chlorinated monoclinic HfO2(-111), with 2.3 terminal Cl and 6.9 bridging Cl per nm², recoil ejection of Cl from the surface, Cl sitting 0.69 Å below the top atom, 2-fold coordinated to substrate Hf, one run after a 6.276 eV kick straight out along the normal, lateral cell area 1.31 nm², 0 K | r2SCAN molecular dynamics | rise of the Cl (at 98.29 fs) 3.56 Å
α-quartz SiO2(0001) with 9.7 geminal silanols per nm², then modified (OH replaced by Cl: 0.7 per nm²), recoil ejection of Cl from the surface, individual trajectory of chlorine recoiling perpendicularly outward from the very top of the slab, initial kinetic energy 6.31 eV, 1 Cl–Si bond to the surface, 0 K, 1.44 nm² cell | r2SCAN molecular dynamics | rise of the Cl (at 8.8 fs) 0.50 Å | rise of the Cl (at 19.3 fs) 1.03 Å | rise of the Cl (at 31.3 fs) 1.53 Å | rise of the Cl (at 46.3 fs) 2.03 Å | rise of the Cl (at 64.3 fs) 2.53 Å | rise of the Cl (at 85.3 fs) 3.02 Å
copper (110) (clean starting surface, added chlorine coverage 2.8 nm⁻²), recoil ejection of Cl from the surface, outermost surface Cl, 2-fold coordinated to Cu, one run after a 4.061 eV kick straight out along the normal, lateral cell area 0.72 nm², 0 K | r2SCAN molecular dynamics | rise of the Cl (at 13 fs) 0.59 Å | rise of the Cl (at 24.46 fs) 1.03 Å | rise of the Cl (at 41.22 fs) 1.56 Å | rise of the Cl (at 62.52 fs) 2.09 Å | rise of the Cl (at 84.13 fs) 2.52 Å | rise of the Cl (at 115.39 fs) 3.05 Å
Si(100)-(2×1), with one OH and one H on each dimer, and every OH on the same side of the row, then modified (OH replaced by Cl: 2.5 per nm²), recoil ejection of Cl from the surface, kick along the outward normal to the Cl atom, which has 1 Cl-Si bond to the surface and lies 0.16 Å below the highest atom, 1.18 nm² cell at 0 K, one trajectory after a recoil of 5.048 eV | r2SCAN molecular dynamics | rise of the Cl (at 10.3 fs) 0.52 Å | rise of the Cl (at 22.3 fs) 1.03 Å | rise of the Cl (at 35.8 fs) 1.51 Å | rise of the Cl (at 55.3 fs) 2.03 Å | rise of the Cl (at 77.8 fs) 2.51 Å